Calculated properties

We ran PBEsol on HSE06 geometries on the model's 37 O atoms bonded to three Hf in the amorphous HfO2 in a stack of HfO₂ on InGaZn₄O₇ (both amorphous) (remark: atoms' shifts narrowly missed their lab check; one small model of the interface) and found that its average initial-state O 1s core-level shift relative to the mean binding energy inside the amorphous HfO₂ is -0.05 eV, its minimum initial-state O 1s core-level shift relative to the mean line inside the amorphous HfO₂ is -0.42 eV and its max. initial-state O 1s BE shift (vs. mean BE inside the a-HfO₂) is 0.39 eV.
When a C atom (bonded to 3 H and C; one of 2 alike) of intact adsorbed HNEt2 on clean Ru(0001) surface (coverage = 0.99/nm2) is calculated with r²SCAN ΔSCF on r²SCAN+rVV10 geometries (remark: its lab check passed, but had no case like this), the C 1s core-level binding energy (CLBE, Fermi-level reference, aligned to one measured peak) is 284.72 eV.
We ran HSE06 (partly with r²SCAN force constants) + T-matrix and Boltzmann transport on Ni on C's site in C (space group Fd-3m) (charge +2, no free-carrier scattering, 1e20 defects/cm³) (remark: the same calculation in r2SCAN missed its lab check on dopants that give free carriers; from a small supercell, whose images affect the defect strongly) and found that its ⟨τph-def⁻¹⟩ at 4 THz is 1.9 ns⁻¹, its ⟨τph-def⁻¹⟩ at 6 THz is 97 ns⁻¹, its ⟨τph-def⁻¹⟩ at 8 THz is 170 ns⁻¹, its ⟨τph-def⁻¹⟩ at 12 THz is 43 ns⁻¹, its ⟨τph-def⁻¹⟩ at 16 THz is 92 ns⁻¹ and its ⟨τph-def⁻¹⟩ at 24 THz is 120 ns⁻¹.
We ran ωB97M-V//r²SCAN+rVV10 on the reaction Al* + N2H4(g) → Al(N2H4)* at a top Al atom (originally bonded to 3 F and 3 O) on fluorinated α-Al₂O₃ (0001) surface with an F coverage of 10.2 nm⁻² (surface: rebuilt, cell area: 1.37 nm²) (remark: not checked against measurements; the surface has many rebuilt forms, and lower ones may exist) and found that its reaction energy of the ligand's uptake is -2.64 eV.